Simulation summary

Formula & Space group & Functional & Debye temperature (elastic) [K] \\
\hline
Al$_2$Mn$_3$Ti$_6$Tl & Cmmm, no. 65 & GGA-PBEsol & 424.9 \\